Task: estimate the r2SCAN+rVV10 result for a SnO/PbFI heterobilayer.
Answer: binding energy 9.23 meV/Å², spacing 4.01 Å and interface dipole 0.0853 eV

Task: estimate the r2SCAN+rVV10 result for a GaTe/phosphorene heterobilayer.
Answer: binding energy 15.5 meV/Å², spacing 3.63 Å and interface dipole -0.131 eV